Task: estimate the r2SCANh result for Fr4Na3LiTe4 (I-42m) (remark: doubtful: it includes the strain energy of another functional's geometry).
Answer: mixing energy relative to FrNaTe and FrLiTe in the P4/nmm structure 6.943 meV/atom